We ran r²SCAN on H in an interstitial position neighboring P on the Si site (Hᵢ–P_Si) in beta-Si₃N₄ (space group P6₃/m) (charge 0, Cs symmetry, local vibrational mode: the highest of 3, mainly a stretch of N-H) and found that its wave number within the harmonic approximation is 3644 cm⁻¹, its wavenumber ν̃ in the harmonic approximation for ²H on the defect's H site is 2658 cm⁻¹ and its mode wavenumber in the harmonic approximation (one N 1.00 Å from the defect's H labelled as ¹⁵N rather than ¹⁴N) is 3636 cm⁻¹.
We ran r²SCAN+rVV10 on a gain peak (mostly the rock of CH3 bonded to C) in the infrared difference spectrum (after less before, reacting groups only, field normal to the surface, 20 cm-1 line width) of the step O-H* + Hf(NEtMe)4 → O-Hf(NEtMe)3* + HNEtMe on α-cristobalite SiO₂(101) with a single-silanol density of 4.9 nm⁻² (supercell cross-section 1.6 nm²) (remark: such values missed their lab check in r2SCAN+rVV10; the product may have lower forms) and found that its wave number (harmonic) is 1071 cm⁻¹.
We ran rev-vdW-DF2 on the band of the O-H stretch of OH bonded to Si (4 modes per cell) on Si(100)-2×1 saturated with one OH and one H per dimer (OH groups aligned on one side of the row) (supercell cross-section 1.2 nm²) and found that its intensity-weighted average harmonic wavenumber is 3650 cm⁻¹.
We ran r²SCAN+rVV10 on the band of the bend of OH bonded to two Hf (the highest in wavenumber of 5 such; one mode per cell) at the reacting site after the step O-H* + HfI4 → O-HfI3* + HI on hydroxylated m-HfO₂(1̄11) with 2.3 terminal and 2.3 bridging OH groups per nm² (supercell cross-section 1.3 nm²) (remark: such values missed their lab check in r2SCAN+rVV10; the product may have lower forms) and found that its wave number (harmonic) is 1114 cm⁻¹ and its harmonic frequency ω of the deuterated analog (D for H) is 809 cm⁻¹.
We ran HSE06 at r²SCAN's lattice on H in an interstitial position neighboring C on the Al site (Hᵢ–C_Al) in corundum (Al₂O₃) (charge 0, C3 symmetry, local vibrational mode: the highest of 4, mainly a stretch of C-H) and found that its wave number within the harmonic approximation is 3662 cm⁻¹.